amorphous In-Ga-Zn-O (In:Ga:Zn = 3:1:2), In atom (bonded to 6 O at 2.14 to 2.31 Å), defect-free, melt-quenched sample 1 by r2SCAN with semicore states (remark: such values missed their lab check, which had only other elements; a learned potential made the glass) -> ¹¹⁵In quadrupole coupling C_Q (eQV_zz/h) 158 MHz
Si (elemental silicon), Sn<sub>Si</sub>–H<sub>i</sub> pair, net spin moment: 0 μB for charge +1, 1 μB for charge 0, metastable defect configuration for charge 0 by r²SCAN (remark: one charge is never the lowest (negative U); such energies were too low in their lab check) -> Franck-Condon photoionization energy for electron release from charge 0 0.07 eV, vertical optical emission energy, defect to valence band, charge 0 before capture 0.70 eV, vertical hole photoionization energy of the defect in charge state +1 0.76 eV